Formula & System & Theory & Remark & Result \\
\hline
the gas-phase dissociative ionization e⁻ + PI → P + I⁺ + 2 e⁻ & - & r2SCAN-D4//ωB97X-D3(BJ) & not checked against measurements & thermochemical threshold at 0 K 12.72 eV \\
bare molybdenum(110) & inhibitor layer of acetone (bound by acetone → C3H5O* + ½ H2), 1.54 nm² cell & r2SCAN+rVV10 & this method missed its lab check on layers' densities and losses & reaction energy per newly adsorbed molecule as the surface density rises from 0 to 0.7 molecules/nm² -2.11 eV; reaction energy per newly adsorbed molecule as the surface density rises from 0.7 to 1.3 molecules/nm² -2.09 eV; reaction energy per newly adsorbed molecule as the surface density rises from 1.3 to 2 molecules/nm² -2.11 eV; reaction energy per newly adsorbed molecule as the surface density rises from 2 to 2.6 molecules/nm² -2.11 eV; reaction energy per newly adsorbed molecule as the surface density rises from 2.6 to 3.3 molecules/nm² -1.77 eV; reaction energy per newly adsorbed molecule as the surface density rises from 3.3 to 3.9 molecules/nm² -1.65 eV \\